Q: What does r2SCAN+SOC give for trigonal Cu3Ti2V [P3m1] (in the Ti2TaCu3 lattice)?
A: The N(E) within ~0.2 eV of E_F is 1.034 states/eV per atom.

Task: estimate the PBEsol result for orthorhombic CuLiO [Cmme] (remark: without LO-TO splitting).
Answer: ω_max(Γ) 716 cm-1